(001)-(2×1) surface of Si, clean away from the reaction site, reaction PHC(CH3)3* → PH* + H* + CH2C(CH3)2(g) (β-hydride elimination; the group's β H atom goes to a surface Si atom that is three or more bonds from its site) at the two atoms of one dimer (Si-PHC(CH3)3 and Si-H), 2.36 nm² slab cell
functional: r2SCAN+rVV10
remark: the surface rearranged as it relaxed
d(H–Si) at the TS (bond formed): 2.03 Å
d(C–H) at the TS (bond cleaved): 1.21 Å
R(P-C) in the transition-state geometry, shorter of the two bonds broken: 2.78 Å
TS bond length of the longer of the two P–C bonds that are cleaved: 3.39 Å
lower-bound estimate of the transition structure's imaginary frequency: 144 cm^-1